YBrClI in P-1, -0.5% uniaxial strain along [010] / RS-DDH / calculated smallest direct gap 4.189 eV
BaCdCu2P2 in P-3m1 / SevenNet-0 (machine-learned potential) / lowest optical phonon at the zone centre (negative if imaginary) 62.86 cm⁻¹
Ba3Ge2Si2 in Immm / N12 / density of states within about 0.2 eV of the Fermi level 0.650 states/eV per atom
MnCoB2 in Pmc21, at 2 GPa / DFT (PBEsol) / volume 7.8 Å³/atom
Ca2TiSnO6 in Fm-3m / MACE-MPA-0 (machine-learned potential) (remark: without LO-TO splitting) / top optical phonon 834 cm-1
tetragonal Nb4Ag in I4/m, no. 87 / r2SCAN meta-GGA / density 8.807 g/cm³ / mean distance to the nearest neighbour 2.823 Å / lattice constant a 7.268 Å / lattice constant c 3.423 Å / mean distance from the Nb site to its 14 nearest neighbours 3.051 Å
K4WO5 in I4, +1% biaxial strain in the (110) plane / r2SCAN meta-GGA / energy relative to the unstrained cell 0.469 meV/atom / mean in-plane stress, positive in tension 0.371 GPa
monoclinic Ga2AlP3 in Cm, no. 8, at p = 1 GPa / r2SCAN meta-GGA / lattice constant a 14.27 Å / lattice constant b 3.835 Å / lattice constant c 9.167 Å / density 3.570 g/cm³ / mean distance to the nearest neighbour 2.351 Å / shortest distance from P to its first shell of neighbours 2.349 Å
orthorhombic NbV2Si6 in C222, no. 21 / SOGGA / calculated band gap 0.00 eV
hexagonal chromium diphosphide in P63/mmc, no. 194 / PET-OMat-S (machine-learned potential) (remark: without LO-TO splitting) / top optical phonon 550 cm-1
monoclinic Sn3HfSSe7 in Cm, no. 8 / evGW0@r2SCAN / calculated band gap 0.68 eV
cubic vanadium dioxide in Pa-3, no. 205, in the SnO2 lattice / SOGGA11 / density of states within about 0.4 eV of the Fermi level 0.774 states/eV per atom / spin polarisation near the Fermi level 99.68 % / largest spin moment on one atom 1.199 μB